According to rev-vdW-DF2, HI adsorbed on the Ir(111) surface precovered with 7.8 × 10^14 Cl atoms/cm² (slab area 1.03 × 10⁻¹⁴ cm² per cell) (remark: the layer rearranges into a higher form than its reference, and a lower one may exist; the search may have missed a lower arrangement of the layer) has a net atoms-in-molecules (AIM) charge of the adsorbate of 0.35 e, a change in surface work function after adsorption of -0.51 eV and an upper end of the adsorbate's harmonic vibrational spectrum of 2024 1/cm.